When the (010) surface of FeNiB2 in Amm2 (5.6 Å film) is calculated with CHGNet 0.3.0 (machine-learned potential), the specific surface energy is 1.57 J m-2. We ran DFT-PBEsol on the MnFeAl2Sn2(001) surface in #115 (12.0 Å thick layer) and found that its specific surface energy is 1.01 J m-2. We ran DFT-r2SCAN on the omega-phase Zr(0001) surface (5.2 Å thick layer) and found that its specific surface energy is 2.26 J m-2. In experiments on Zr (α (hcp), P63/mmc), the mean surface energy is 1.9 J/m². When the YScN2(010) surface in #12 (6.7 Å thick layer) is calculated with MACE-MPA-0 (machine-learned potential), the specific surface energy is 1.95 J m-2. We ran PET-OMAD-S (machine-learned potential) on the (11-20) surface of MoSi3C4 in P3m1 (4.7 Å film) and found that its specific surface energy is 2.37 J m-2. When the (001) surface of beta-Sn in I41/amd (4.0 Å film) is calculated with LDA (VWN) (remark: doubtful: it includes the strain energy of another functional's geometry), the specific surface energy is 0.65 J m-2. In experiments on Sn (I41/amd), the mean surface energy is 0.685 J/m² (in Sn vapour, wire stretching). We ran MEAM (force field) on the (10-10) surface of NiPd in P-3m1 (9.3 Å film) and found that its specific surface energy is 1.26 J m-2. When the ordered Ga0.25Al0.75As0.75Sb0.25(010) surface in #8 (4.1 Å thick layer) is calculated with PBE+D3(BJ) (remark: doubtful: it includes the strain energy of another functional's geometry), the specific surface energy is 0.72 J m-2.